Calculated properties

When Na3Ba2YbBiSb2 [Amm2] is calculated with r2SCAN meta-GGA, the r2SCAN E_g w/o SOC is 0.09 eV.

When Fe₁₁O₁₂ [P1̄] is calculated with HSE06 hybrid DFT, the calculated VBM–CBM gap is 1.83 eV.